First-principles data

monoclinic lithium rhodium plutonium sulfide Li3Rh2PuS6 in No. 12 / r2SCAN shifted to the HSE06 gap / n∞: 2.99 / high-frequency dielectric constant ε∞: 8.92 / index of refraction at 589 nm: 3.04 / optical birefringence (λ → ∞): 0.431 / Δn at 589 nm: 0.158 / threshold energy for direct absorption of 1 per micrometer: 1.80 eV
orthorhombic hafnium molybdenum nitride HfMoN2 in No. 62 / DFT (r2SCAN) / elastic constant C44: 188 GPa / elastic constant C55: 150 GPa / elastic constant C66: 176 GPa
monoclinic cesium potassium gold fluoride CsKAuF6 in No. 8 / DFT (r2SCAN) / electron effective mass m*: 12.00 m0
monoclinic intermetallic W3MoAl in No. 12 / DFT (r2SCAN) / lightness (L*): 81 / colour parameter a*: -1 / CIE b*: 1 / colour coordinate C* (CIELAB): 2
tetragonal manganese platinum germanide MnPt6Ge in No. 123 / DFT (r2SCAN) / ρλ along the worst axis: 16.7 ×10⁻¹⁶ Ω m²
monoclinic BeMnSi2O6 in No. 15 / r2SCAN+U / atomic volume: 10.8 Å³ per atom
tetragonal intermetallic Y4ScMg3 in No. 123 / DFT (r2SCAN) / mean net atomic charge of Y from Bader analysis: 0.86 e / mean net atomic charge of Sc from Bader analysis: -0.69 e / mean net atomic charge of Mg from Bader analysis: -0.91 e
cubic intermetallic Cu3Ga7 in No. 229 / DFT (r2SCAN) / Im ε_inter at ħω = 3 eV: 12 / Im ε_inter at ħω = 5 eV: 4.9
monoclinic titanium iridium germanide Ti6Ir5Ge in No. 12 / DFT (r2SCAN) / Ti 3d orbital occupancy per atom: 2.9 / titanium 3d band centre (filled states only, Fermi level at zero): -2.59 eV / Ir 5d orbital occupancy per atom: 8.0 / iridium 5d band centre (filled states only, Fermi level at zero): -3.53 eV / Ge 4s orbital occupancy per atom: 1.4 / germanium 4s band centre (filled states only, Fermi level at zero): -9.74 eV
tetragonal intermetallic Ni6Pd2Pt in No. 136 / DFT (r2SCAN) / palladium site moment: 0.27 μ_B / platinum site moment: 0.31 μ_B
triclinic C12H12CoN2O6V2 in No. 2 / r2SCAN+rVV10 shifted to the HSE06 gap / RI at 589 nm (48° from the c axis): 1.85 / 589 nm refractive index along an indicatrix axis inclined at 36° to a: 1.92 / refractive index at 589 nm for light polarized at 39° to b: 1.98
tetragonal intermetallic CaPtGa3 in No. 107 / DFT (r2SCAN) / E_form: -0.72 eV/atom